Computed values

crystal	space group	functional	remark	ω_max(Γ) [cm⁻¹]
monoclinic ordered PtS1.25Se0.75	Pm, No. 6	rVV10	without LO-TO splitting	315